Interstitial Ti in 3C-SiC (F-43m) was studied in r2SCAN with HSE06 band edges (remark: a lower state may be missing; an unsure finite-size correction), where its zero phonon line (hole capture at charge +2) equals 1.30 eV, its relaxation energy (hole capture at charge +2) equals 0.25 eV, its mean phonon energy (hole capture at charge +2) equals 94 meV, its lower bound on the Huang Rhys factor (hole capture at charge +2) equals 2.7, its classical barrier to nonradiative capture (hole capture at charge +2) equals 1.10 eV and its emission width at 300 K (hole capture at charge +2) equals 0.37 eV.

Cerium at the zirconium position (CeZr) in monoclinic zirconium oxide (P2<sub>1</sub>/c, #14) was studied in HSE06 hybrid DFT (remark: not checked against measurements), where its zero phonon line (hole capture at charge -1) equals 3.57 eV, its relaxation energy (hole capture at charge -1) equals 1.02 eV, its mean phonon energy (hole capture at charge -1) equals 76 meV, its lower bound on the Huang Rhys factor (hole capture at charge -1) equals 13.3, its classical barrier to nonradiative capture (hole capture at charge -1) equals 1.61 eV and its emission peak if radiative (hole capture at charge -1) equals 2.56 eV.

An interstitial copper atom (Cu<sub>i</sub>) in molybdenite (molybdenum(IV) sulfide) (P6<sub>3</sub>/mmc, #194) was studied in DD-RSH-CAM (remark: a lower state may be missing; this method missed its lab check on levels), where its zero phonon line (hole capture at charge 0) equals 1.22 eV, its relaxation energy (hole capture at charge 0) equals 0.06 eV, its emission peak if radiative (hole capture at charge 0) equals 1.16 eV and its emission width at 300 K (hole capture at charge 0) equals 0.13 eV.

Cl on N's site in BN (F-43m) was studied in HSE06 hybrid DFT, where its zero phonon line (hole capture at charge +1) equals 4.51 eV, its relaxation energy (hole capture at charge +1) equals 1.01 eV, its mean phonon energy (hole capture at charge +1) equals 107 meV, its lower bound on the Huang Rhys factor (hole capture at charge +1) equals 9.4, its classical barrier to nonradiative capture (hole capture at charge +1) equals 3.05 eV and its emission peak if radiative (hole capture at charge +1) equals 3.50 eV.